compound & symmetry & system & method & remark & result \\
\hline
lithium orthotantalate & Pmn21 & external pressure of 2.5 GPa & DFT (LDA) & - & electron effective mass m* 1.04 m_e \\
MgPd4Au4 & I4/mmm & - & PET-OMat-S (machine-learned potential) & - & volume per atom 16.5 Å³ per atom \\
Hg2BeSTe2 & I-4m2 & - & DFT-HSE06 & - & computed lowest direct bandgap 0.904 eV \\
MoRu4Al3 & P4/mmm & - & DFT (LDA) & - & volume per atom 13.2 Å³ per atom \\
LaFCl2 & P63/mmc & - & r2SCAN+D3(BJ) & - & ΔH_f -3.39 eV/atom \\
Zr2Te & Cmcm & - & r2SCAN+SOC & - & DOS within ~0.2 eV of E_F 0.576 states/eV per atom \\
Pt3Cu4Sn & C2/m & at the lattice parameters of Pt3Pd4Sn & DFT (LDA) & - & DOS within ~0.2 eV of E_F 0.360 states/eV per atom \\
La9Co2NiBi3 & P-3m1 & under uniaxial strain of -1.2% in the [1-100] direction & DFT-r2SCAN & doubtful: the cells may differ in a second way, such as a distortion that only some of them made, so their differences needn't come from the stated change & DOS within ~0.4 eV of E_F 0.926 states/eV per atom \\